Calculated properties

1. SrLuCuSe3 in Cmcm, No. 63: r2SCAN meta-GGA Cu–Se nearest-neighbor distance 2.44 angstrom, Lu–Se nearest-neighbor distance 2.81 angstrom, Sr–Se nearest-neighbor distance 3.11 angstrom
2. Cs2PbV3F12 in C2/m, No. 12: r²SCAN+U V–F nearest-neighbor distance 1.92 angstrom, Pb–F nearest-neighbor distance 2.41 angstrom, Cs–F nearest-neighbor distance 3.04 angstrom
3. La5NiAu2 in Pbam, No. 55: r2SCAN meta-GGA La–Ni nearest-neighbor distance 2.70 angstrom, La–Au nearest-neighbor distance 3.10 angstrom
4. RaCe2CoS5 in I4/mcm, No. 140: r2SCAN meta-GGA Co–S nearest-neighbor distance 2.27 angstrom, Ce–S nearest-neighbor distance 2.83 angstrom, Ra–S nearest-neighbor distance 3.41 angstrom
5. Nb2CrSi2 in P4/mbm, No. 127: r2SCAN meta-GGA first-neighbor distance r(Si–Si) 2.38 angstrom, Cr–Si nearest-neighbor distance 2.55 angstrom, Nb–Si nearest-neighbor distance 2.56 angstrom
6. Ba3Pd4Sb4 in Pmmm, No. 47: r²SCAN+rVV10 Pd–Sb nearest-neighbor distance 2.61 angstrom, Ba–Pd nearest-neighbor distance 3.51 angstrom, Ba–Sb nearest-neighbor distance 3.52 angstrom
7. Ce2SiO4Se in Pbcm, No. 57: r²SCAN+U Si–O nearest-neighbor distance 1.63 angstrom, Ce–O nearest-neighbor distance 2.49 angstrom, Ce–Se nearest-neighbor distance 3.01 angstrom
8. FePd4Au in Pmmm: r2SCAN meta-GGA first-neighbor distance r(Pd–Pd) 2.63 angstrom, Fe–Pd nearest-neighbor distance 2.71 angstrom, Pd–Au nearest-neighbor distance 2.80 angstrom
9. SrCuGa2 in R-3m, No. 166: r2SCAN meta-GGA Cu–Ga nearest-neighbor distance 2.51 angstrom, Sr–Ga nearest-neighbor distance 3.28 angstrom
10. CsKNaAs in P-3m1, No. 164: r²SCAN+rVV10 Na–As nearest-neighbor distance 3.09 angstrom, K–Na nearest-neighbor distance 3.48 angstrom, Cs–K nearest-neighbor distance 3.68 angstrom
11. Bi2Cu2ZrO4S2 in I4/mmm, No. 139: r2SCAN meta-GGA Zr–O nearest-neighbor distance 2.25 angstrom, Bi–O nearest-neighbor distance 2.29 angstrom, Cu–S nearest-neighbor distance 2.39 angstrom
12. TmNi4B in P6/mmm: r2SCAN meta-GGA Ni–B nearest-neighbor distance 2.02 angstrom, first-neighbor distance r(Ni–Ni) 2.45 angstrom, Tm–B nearest-neighbor distance 2.82 angstrom, Tm–Ni nearest-neighbor distance 2.82 angstrom
13. Rb2RaU2O7 in I4/mmm: r²SCAN+U U–O nearest-neighbor distance 1.97 angstrom, Rb–O nearest-neighbor distance 2.84 angstrom, Ra–O nearest-neighbor distance 3.00 angstrom
14. Nb2Fe3Ru in P6_3/mmc, No. 194: r2SCAN meta-GGA first-neighbor distance r(Fe–Fe) 2.37 angstrom, Fe–Ru nearest-neighbor distance 2.51 angstrom, Nb–Fe nearest-neighbor distance 2.86 angstrom
15. Li2Sc2PdPtAl2 in P-4m2, No. 115: r2SCAN meta-GGA Li–Al nearest-neighbor distance 2.73 angstrom, Pt–Al nearest-neighbor distance 2.73 angstrom, Li–Sc nearest-neighbor distance 2.74 angstrom, Sc–Pd nearest-neighbor distance 2.75 angstrom
16. Ca12Ni6Ga in Im-3, No. 204: r2SCAN meta-GGA first-neighbor distance r(Ni–Ni) 2.24 angstrom, Ca–Ni nearest-neighbor distance 2.84 angstrom, Ca–Ga nearest-neighbor distance 3.57 angstrom